First-principles data

Calculations on HfSe₂ (space group R3̄m) with PET-OMat-S+D3(BJ) (machine-learned potential) yield an elastic constant C44 of 1.50 GPa and a Poisson's ratio (Hill average) of 0.293.
Calculations on Au₂Pd₇ (space group P3̄1m) with SevenNet-l3i5 (machine-learned potential) yield an elastic constant C44 of 36.15 GPa, a Poisson's ratio (Hill average) of 0.380, a longitudinal speed of sound in a polycrystal of 4.059 km/s, a transverse speed of sound in a polycrystal of 1.787 km/s and an elastic Debye temperature of 238.2 K.
With MACE-MPA-0 (machine-learned potential), we obtain for Be₄RbP₃ (space group R3̄m) an elastic constant C44 of 33.53 GPa, a Poisson's ratio (Hill average) of 0.231, a longitudinal speed of sound in a polycrystal of 6.861 km/s, a transverse speed of sound in a polycrystal of 4.058 km/s and an elastic Debye temperature of 529.9 K.
Calculations on GaHgCdCuS₄ (space group I4̄) with PET-OMAD-S (machine-learned potential) yield an elastic constant C44 of 31.73 GPa, a Poisson's ratio (Hill average) of 0.350, a longitudinal speed of sound in a polycrystal of 4.223 km/s, a transverse speed of sound in a polycrystal of 2.027 km/s and an elastic Debye temperature of 244.3 K.
Calculations on Co2NiSn (space group P4/mmm) with GAM (remark: doubtful) yield an elastic constant C44 of 118.2 GPa, a Poisson's ratio (Hill average) of 0.325, a longitudinal speed of sound in a polycrystal of 4.732 km/s, a transverse speed of sound in a polycrystal of 2.408 km/s and an elastic Debye temperature of 339.4 K.
Calculations on LaMg₄Ba₃ (space group P4/mmm) with PET-OMat-S (machine-learned potential) yield an elastic constant C44 of 18.19 GPa, a Poisson's ratio (Hill average) of 0.212, a longitudinal speed of sound in a polycrystal of 3.123 km/s, a transverse speed of sound in a polycrystal of 1.889 km/s and an elastic Debye temperature of 183.7 K.
Calculations on Fe4AuGeC2 (space group P-6m2) with SevenNet-0 (machine-learned potential) yield an elastic constant C44 of 27.35 GPa, a Poisson's ratio (Hill average) of 0.390, a longitudinal speed of sound in a polycrystal of 5.154 km/s, a transverse speed of sound in a polycrystal of 2.191 km/s and an elastic Debye temperature of 328.4 K.
With PET-OMat-S (machine-learned potential), we obtain for Rh₂HfP₂ (space group P3̄m1) an elastic constant C44 of 83.06 GPa, a Poisson's ratio (Hill average) of 0.340, a longitudinal speed of sound in a polycrystal of 5.292 km/s, a transverse speed of sound in a polycrystal of 2.607 km/s and an elastic Debye temperature of 347.8 K.
With MACE-MPA-0 (machine-learned potential), we obtain for AuAgCo₄Y₆ (space group I4/mmm) an elastic constant C44 of 31.30 GPa, a Poisson's ratio (Hill average) of 0.306, a longitudinal speed of sound in a polycrystal of 4.145 km/s, a transverse speed of sound in a polycrystal of 2.192 km/s and an elastic Debye temperature of 266.1 K.
With PET-OMat-S (machine-learned potential), we obtain for AlTi₄C₂N₃ (space group R3m) an elastic constant C44 of 165.0 GPa, a Poisson's ratio (Hill average) of 0.225, a longitudinal speed of sound in a polycrystal of 9.834 km/s, a transverse speed of sound in a polycrystal of 5.856 km/s and an elastic Debye temperature of 906.4 K.
With PET-MAD-S 1.6 (machine-learned potential), we obtain for Ba7Sc3N2 (space group I4/mmm) an elastic constant C44 of 4.95 GPa and a Poisson's ratio (Hill average) of 0.374.
With MACE-MPA-0 (machine-learned potential), we obtain for Sn₄AgAuPd₂ (space group P3̄m1) an elastic constant C44 of 26.90 GPa, a Poisson's ratio (Hill average) of 0.383, a longitudinal speed of sound in a polycrystal of 3.248 km/s, a transverse speed of sound in a polycrystal of 1.413 km/s and an elastic Debye temperature of 168.9 K.
Calculations on HfSc₂SrO₆ (space group R3̄) with MACE-MPA-0+D3(BJ) (machine-learned potential) yield an elastic constant C44 of 55.98 GPa, a Poisson's ratio (Hill average) of 0.276, a longitudinal speed of sound in a polycrystal of 6.462 km/s, a transverse speed of sound in a polycrystal of 3.594 km/s and an elastic Debye temperature of 493.1 K.
Calculations on GaTiAg₂O₄ (space group C2/m) with MACE-MPA-0 (machine-learned potential) yield an elastic constant C44 of 26.98 GPa, a highest zone-centre vibration of the computed cell of 611.1 cm⁻¹, a Poisson's ratio (Hill average) of 0.332, a longitudinal speed of sound in a polycrystal of 5.383 km/s, a transverse speed of sound in a polycrystal of 2.697 km/s and an elastic Debye temperature of 386.9 K.
In the lab, BeO (P63mc) shows a Poisson's ratio of 0.26 (ceramic, 99.5% BeO). With LDA, we obtain for rock-salt BeO an elastic constant C44 of 314.5 GPa and a Poisson's ratio (Hill average) of 0.230.
With PET-MAD-S 1.6 (machine-learned potential), we obtain for Cu2TiN2 (space group P-3m1) an elastic constant C44 of 74.00 GPa, a Poisson's ratio (Hill average) of 0.286, a longitudinal speed of sound in a polycrystal of 6.835 km/s, a transverse speed of sound in a polycrystal of 3.741 km/s and an elastic Debye temperature of 574.9 K.
With PET-OMAD-S (machine-learned potential), we obtain for GaAlAg₂Se₄ (space group I4̄) an elastic constant C44 of 13.36 GPa, a Poisson's ratio (Hill average) of 0.388, a longitudinal speed of sound in a polycrystal of 3.769 km/s, a transverse speed of sound in a polycrystal of 1.610 km/s and an elastic Debye temperature of 187.4 K.
Calculations on CoNbSi (space group P6̄2m) with SevenNet-0 (machine-learned potential) (remark: doubtful: it relaxed to a cell whose proportions differ from the given one's by over 8%) yield an elastic constant C44 of 52.47 GPa, a Poisson's ratio (Hill average) of 0.418, a longitudinal speed of sound in a polycrystal of 5.666 km/s, a transverse speed of sound in a polycrystal of 2.130 km/s and an elastic Debye temperature of 301.5 K.
With PET-OMat-S (machine-learned potential), we obtain for SnCdTe₂ (space group P4/mmm) an elastic constant C44 of 15.04 GPa, a Poisson's ratio (Hill average) of 0.285, a longitudinal speed of sound in a polycrystal of 3.254 km/s, a transverse speed of sound in a polycrystal of 1.784 km/s and an elastic Debye temperature of 189.0 K.
With SevenNet-0 (machine-learned potential), we obtain for BaIn4GeSi2 (space group P4/mmm) (on the lattice of BaMg4GeSi2) an elastic constant C44 of 2.79 GPa, a Poisson's ratio (Hill average) of 0.479, a longitudinal speed of sound in a polycrystal of 3.670 km/s, a transverse speed of sound in a polycrystal of 0.732 km/s and an elastic Debye temperature of 87.13 K.
With PET-OMat-S (machine-learned potential), we obtain for Zn₂NiIr₂FeTa₂ (space group P4̄m2) an elastic constant C44 of 113.8 GPa, a Poisson's ratio (Hill average) of 0.370, a longitudinal speed of sound in a polycrystal of 4.535 km/s, a transverse speed of sound in a polycrystal of 2.060 km/s and an elastic Debye temperature of 285.2 K.
With PBEsol, we obtain for Ti3Te4 (space group R-3) an elastic constant C44 of 9.85 GPa, a Poisson's ratio (Hill average) of 0.365, a longitudinal speed of sound in a polycrystal of 2.814 km/s, a transverse speed of sound in a polycrystal of 1.297 km/s and an elastic Debye temperature of 145.0 K.
Calculations on AlSc₄YN₆ (space group P3m1) with PBEsol yield an elastic constant C44 of 141.8 GPa, a Poisson's ratio (Hill average) of 0.218, a longitudinal speed of sound in a polycrystal of 9.230 km/s, a transverse speed of sound in a polycrystal of 5.543 km/s and an elastic Debye temperature of 816.3 K.
With PBEsol, we obtain for B2 AlPd an elastic constant C44 of 89.22 GPa, a Poisson's ratio (Hill average) of 0.354, a longitudinal speed of sound in a polycrystal of 5.588 km/s, a transverse speed of sound in a polycrystal of 2.658 km/s and an elastic Debye temperature of 368.5 K.